As measured, unstrained Si3N4 (amorphous) has a refractive index of 2 (transparent range). We ran HSE06+BSE on gamma-Si3N4 (+0.8% uniaxial strain along [001]) and found that its index of refraction at 589 nm (excitons included) is 2.262.
When PbZrBa2O6 (Fm-3m, No. 225) (+1% uniaxial strain along [111], other dimensions held) is calculated with HSE06+BSE, the index of refraction at 589 nm (excitons included) is 2.239.
In the lab, ZrO2 (tetragonal, P42/nmc) shows a refractive index of 2.05 (film, visible region, approximate). When tetragonal ZrO2 (at 15 GPa) is calculated with HSE06+BSE, the index of refraction at 589 nm (excitons included) is 2.350.
When GaScGe2O7 (C2) is calculated with HSE06+BSE, the index of refraction at 589 nm (excitons included) is 2.022.
When SnGeO4 (I-4m2) is calculated with G0W0+BSE, the index of refraction at 589 nm (excitons included) is 1.938.
When Sr2ZrO4 (Pbam) is calculated with G0W0+BSE, the index of refraction at 589 nm (excitons included) is 2.072.
Experimentally, unstrained SiC (phase not stated) has a refractive index of 2.55. We ran HSE06+BSE on 8H-SiC (P63mc) (+1.5% uniaxial strain along [1-100]) and found that its index of refraction at 589 nm (excitons included) is 2.733.
When AlBN2 (P3m1, No. 156) (at 2 GPa) is calculated with HSE06+BSE, the index of refraction at 589 nm (excitons included) is 2.266.